{"formula": "a-InGaZnO4 obtained at a quenching rate of 3 K ps⁻¹", "case": "O atom (bonded to 3 In and 1 Zn; 3.82 Å from the defect) at interstitial H (charge -1; as a hydroxyl; nearest metals In at 2.5 Å, Zn at 2.6 Å, In at 2.6 Å, Ga at 2.8 Å and Zn at 2.8 Å)", "xc": "HSE06 on r²SCAN geometries", "remark": "such values missed their lab check; a learned potential made the glass; it may ionize in a larger cell; metals trap two of the electrons, and in HSE06 such forms are almost never as stable as charge +1", "quadrupole coupling C_Q of ¹⁷O [MHz]": 2.24}